DFT results

1. Ge3Si3N8 in C2, neutral Ge vacancy (site 2 of 2), 28-atom cell, from the pure elements: PET-OMat-S (machine-learned potential) ΔE_f 7.98 eV